Simulation summary

compound	case	method	ionisation energy [eV]
KO3Cl	film, in (010) orientation,, about 11 Å thick, with Se for the outermost O	PBEsol	5.93